{"compound": "ScAg2", "system": "(100) film, about 7 Å thick", "method": "GGA-PBE", "work function [eV]": 3.6}
{"compound": "scandium tantalate", "space_group": "#65", "system": "neutral antisite tantalum on the scandium sublattice, 24-site supercell, all Δμ = 0 relative to the elemental phases", "method": "GGA-PBEsol", "remark": "doubtful: it includes the strain energy of another functional's geometry", "formation energy [eV]": 3.3}
{"compound": "Cd₂HgS₂Se(112̄0)", "space_group": "#156", "system": "8.5-Å-thick slab", "method": "GGA-PBEsol", "calculated band gap [eV]": 1.2}
{"compound": "CoIrPt₄Ni₂Si₈", "space_group": "#8", "method": "GGA-PBE", "formation energy [eV/atom]": -0.6}
{"compound": "ordered HgSe₀.₁₂₅S₀.₃₇₅Te₀.₅", "space_group": "#156", "method": "Stillinger-Weber (force field)", "shear modulus (Hill average) [GPa]": 16.03, "Young's modulus (Hill average) [GPa]": 43.41, "elastic constant C11 [GPa]": 68.82, "elastic constant C12 [GPa]": 39.37, "elastic constant C13 [GPa]": 37.47, "elastic constant C33 [GPa]": 80.04}
{"compound": "ordered Ga₀.₂₅Al₀.₇₅N", "space_group": "#156", "system": "neutral aluminum monovacancy (site 3 of 3), simulation box of 32 atoms", "method": "LDA", "mean outward shift of the defect site's first shell of neighbours [Å]": 0.222, "largest shift of a host atom [Å]": 0.237}
{"compound": "HfTaSe3Te", "space_group": "Pm", "system": "neutral Se vacancy (site 3 of 6), 24-atom cell, from the pure elements", "method": "GGA-PBE", "remark": "doubtful: it includes the strain energy of another functional's geometry", "formation energy [eV]": 2.9}
{"compound": "In3GaTe2Se2", "space_group": "Cm", "system": "sheet, 2 layers", "method": "HSE", "remark": "doubtful", "ionization potential [eV]": 5.7}
{"compound": "ordered In₀.₅Al₁.₅O₃", "space_group": "#8", "method": "GGA-PBE", "lattice constant a [Å]": 12.40, "lattice constant b [Å]": 3.070, "lattice constant c [Å]": 5.865, "density [g/cm³]": 4.450, "mean distance to the nearest neighbour [Å]": 1.834, "mean distance from Al to its 4 nearest neighbours [Å]": 1.846}
{"compound": "InScAl₂O₆", "space_group": "#14", "method": "MACE-MPA-0 (machine-learned potential)", "volume [Å³/atom]": 11}
{"compound": "ordered Ba₀.₅Sr₀.₅TiO₃", "space_group": "#8", "system": "substitutional phosphorus on the oxygen site (site 3 of 4), P doping level: 16.7%", "method": "r²SCANh", "largest spin moment on one atom [μB]": 0.375}
{"compound": "InSn(010)", "space_group": "#12", "system": "11.5-Å-thick slab", "method": "GGA-PBE", "remark": "doubtful: it includes the strain energy of another functional's geometry", "surface energy [J/m2]": 0.3}
{"compound": "TaW₂N₃(112̄0)", "space_group": "#187", "system": "5.8-Å-thick slab", "method": "PET-OMat-S (machine-learned potential)", "surface energy [J/m2]": 1.8}
{"compound": "ordered Al₀.₇₅Ga₀.₂₅Te₀.₂₅Se₀.₂₅S₀.₅", "system": "sheet", "method": "r²SCAN", "mean in-plane Young's modulus of the sheet [N/m]": 78.27, "energy of mixing from Ga4TeSeS2 and Al4TeSeS2 as such sheets [meV/atom]": -31.96}
{"compound": "GdInN₂", "space_group": "#166", "method": "GGA-PBE", "largest spin moment on one atom [μB]": 6.754}
{"compound": "CaPbHf₂O₆", "space_group": "#25", "method": "HSE", "calculated band gap [eV]": 4.6}